Simulation summary

Q: What does GGA-PBEsol give for intermetallic SrMgAl (space group P4/nmm, #129)?
A: The N(E) within ~0.2 eV of E_F is 0.674 states/eV per atom, the G_VRH is 18.73 GPa, the isotropic Young's modulus in the Voigt–Reuss–Hill (VRH) scheme is 47.30 GPa, the C11 is 57.44 GPa, the C12 is 18.69 GPa and the C13 is 26.08 GPa.

Q: What does GGA-PBEsol give for intermetallic BaNiSn3 (space group I4mm, #107)?
A: The N(E) within ~0.2 eV of E_F is 0.362 states/eV per atom, the isotropically averaged Drude plasma energy is 4.170 eV, the in-plane Drude plasma frequency is 4.426 eV, the unscreened plasma frequency along c is 3.604 eV, the orientation-averaged ρλ product is 18.96 10⁻¹⁶ Ω m² and the resistivity–mean free path product in the basal plane is 17.03 10⁻¹⁶ Ω m².

Q: What does HSE give for intermetallic Pt2CuIn (space group I4/mmm, #139)?
A: The N(E) within ~0.2 eV of E_F is 0.222 states/eV per atom and the mean Fermi speed is 11.91 10⁵ m/s.

Q: What does BEEF-vdW give for MnP-type NiSi (space group Pnma) (-2% uniaxial strain along [001])?
A: The N(E) within ~0.2 eV of E_F is 0.269 states/eV per atom, the strain energy is 1.638 meV atom⁻¹ and the uniaxial stress (+ tensile, − compressive) is -2.086 GPa.

Task: estimate the LAK result for Cu2PtNiAl2 (space group P4mm).
Answer: N(E) within ~0.2 eV of E_F 0.384 states/eV per atom

Task: estimate the TM result for Y3AsTe2 (space group P-3m1, #164).
Answer: N(E) within ~0.2 eV of E_F 0.451 states/eV per atom

Q: What does r²SCAN give for Zr2AlSiGe (space group Imm2)?
A: The N(E) within ~0.2 eV of E_F is 0.397 states/eV per atom.

Q: What does HSE give for intermetallic ScPdCuSn (space group F-43m, #216)?
A: The N(E) within ~0.2 eV of E_F is 0.262 states/eV per atom, the mean Fermi speed is 6.466 10⁵ m/s, the G_VRH is 35.09 GPa, the isotropic Young's modulus in the Voigt–Reuss–Hill (VRH) scheme is 95.90 GPa, the C11 is 135.5 GPa and the C12 is 111.8 GPa.

Q: What does N12 give for Cd3SnSTe3 (space group Pm, #6) (with the lattice vectors of SnGe3STe3)?
A: The N(E) within ~0.2 eV of E_F is 0.194 states/eV per atom.

Task: estimate the LAK result for intermetallic ZrAuAl (space group P63/mmc, #194) (ε_[11-20] = -1.5%, uniaxial).
Answer: N(E) within ~0.2 eV of E_F 0.545 states/eV per atom

Task: estimate the r²SCAN+rVV10 result for hafnium vanadium platinum sulfide (HfVPtS6) (space group P3m1, #156) (with the lattice vectors of HfNbPtS6).
Answer: N(E) within ~0.2 eV of E_F 0.266 states/eV per atom, degree of spin polarisation around E_F 80.62 % and highest spin magnetic moment among all atomic sites 1.312 μB

Q: What does BLYP give for Zr3Ga5 (space group Pmmm) (on the lattice of Ti3Ga5)?
A: The N(E) within ~0.2 eV of E_F is 0.440 states/eV per atom.

Q: What does DFT-LDA give for Ru2IrSi3 (space group P4/mmm)?
A: The N(E) within ~0.2 eV of E_F is 0.534 states/eV per atom.

Q: What does r²SCAN+SOC give for intermetallic La2PtAgZn4 (space group Amm2, #38)?
A: The N(E) within ~0.2 eV of E_F is 0.515 states/eV per atom.

Task: estimate the DFT-LDA result for chromium phosphide (CrP) (space group Cmcm, #63).
Answer: N(E) within ~0.2 eV of E_F 0.963 states/eV per atom and mean Fermi speed 2.406 10⁵ m/s

Q: What does r²SCAN give for B2 InLa?
A: The N(E) within ~0.2 eV of E_F is 0.463 states/eV per atom, the mean Fermi speed is 4.123 10⁵ m/s, the isotropically averaged Drude plasma energy is 3.183 eV and the orientation-averaged ρλ product is 32.49 10⁻¹⁶ Ω m².

Task: estimate the WC result for SnPb2CGe2 (space group I-4m2).
Answer: N(E) within ~0.2 eV of E_F 0.289 states/eV per atom

Q: What does vdW-DF-C09 give for LaWN2 (space group P4/mmm)?
A: The N(E) within ~0.2 eV of E_F is 0.340 states/eV per atom and the mean Fermi speed is 6.623 10⁵ m/s.

Task: estimate the MS-PBEl result for rocksalt ZrC (space group Fm-3m, #225) ((110) plane strained biaxially by +3%, remaining dimensions unchanged).
Answer: N(E) within ~0.2 eV of E_F 0.145 states/eV per atom, strain energy 37.54 meV atom⁻¹ and mean in-plane stress σ_∥ (positive = tensile) 14.58 GPa

Task: estimate the r²SCAN result for rhenium nitride (Re3N) (space group P-6m2, #187).
Answer: N(E) within ~0.2 eV of E_F 0.422 states/eV per atom and mean Fermi speed 6.321 10⁵ m/s

Task: estimate the r²SCAN+SOC result for hafnium carbide (HfC2) (space group P6/mmm, #191) (with the lattice vectors of HfB2).
Answer: N(E) within ~0.2 eV of E_F 0.290 states/eV per atom and mean Fermi speed 8.543 10⁵ m/s

Task: estimate the WC result for MgHfZnGa (space group Pmmm) (on the lattice of MgTiZnGa).
Answer: N(E) within ~0.2 eV of E_F 0.317 states/eV per atom and mean Fermi speed 6.311 10⁵ m/s

Q: What does HSE give for TaNbSi2C4 (space group P3m1, #156) (ε_[11-20] = -2.4%, uniaxial)?
A: The N(E) within ~0.2 eV of E_F is 0.278 states/eV per atom, the strain energy is 7.762 meV atom⁻¹ and the uniaxial stress (+ tensile, − compressive) is -8.829 GPa.

Task: estimate the HSEsol result for tin lead silicide (Sn2PbSi) (space group P-6m2, #187).
Answer: N(E) within ~0.2 eV of E_F 0.150 states/eV per atom

Task: estimate the GGA-PBEsol result for molybdenum aluminum antimonide (MoAlSb) (space group I4mm, #107).
Answer: N(E) within ~0.2 eV of E_F 0.122 states/eV per atom, G_VRH 123.8 GPa, isotropic Young's modulus in the Voigt–Reuss–Hill (VRH) scheme 293.7 GPa, C11 283.1 GPa, C12 95.88 GPa and C13 83.86 GPa

Task: estimate the optB88-vdW result for intermetallic TaNbRuCu (space group P2/m, #10).
Answer: N(E) within ~0.2 eV of E_F 0.787 states/eV per atom and mean Fermi speed 4.591 10⁵ m/s

Q: What does HSE give for intermetallic TiMo5IrAg (space group Pmm2, #25)?
A: The N(E) within ~0.2 eV of E_F is 0.783 states/eV per atom.

Q: What does HLE17 give for InB3Sb2As2 (space group Cm, #8)?
A: The N(E) within ~0.2 eV of E_F is 0.171 states/eV per atom.

Q: What does HSE give for ZnSiAs2 (space group R3m, #160) (at a pressure of 1.5 GPa)?
A: The N(E) within ~0.2 eV of E_F is 0.040 states/eV per atom.

Task: estimate the AM05 result for copper tin antimonide (Cu2SnSb) (space group R-3m, #166).
Answer: N(E) within ~0.2 eV of E_F 0.444 states/eV per atom and mean Fermi speed 10.50 10⁵ m/s

Task: estimate the AM05 result for intermetallic Hf2WIn (space group P4/mmm, #123).
Answer: N(E) within ~0.2 eV of E_F 0.505 states/eV per atom, mean Fermi speed 4.738 10⁵ m/s, G_VRH 67.20 GPa, isotropic Young's modulus in the Voigt–Reuss–Hill (VRH) scheme 174.1 GPa, C11 231.3 GPa and C12 113.2 GPa

Task: estimate the r²SCAN result for hcp Ti ((10-10) plane strained biaxially by +2.4%, remaining dimensions unchanged).
Answer: N(E) within ~0.2 eV of E_F 1.008 states/eV per atom, mean Fermi speed 2.932 10⁵ m/s and mean in-plane stress σ_∥ (positive = tensile) 5.885 GPa